Formula  Space group  System  Method  Remark  Result
V7Al  R-3m  Zn replacing Al (Zn_{Al}), 1-in-4 replacement  LDA  doubtful: it includes the strain energy of another functional's geometry  substitutional energy 0.53 eV
Na2Li2IrO4  C2/m  -  mTASK  -  magnetic moment 0.11 Bohr magnetons per atom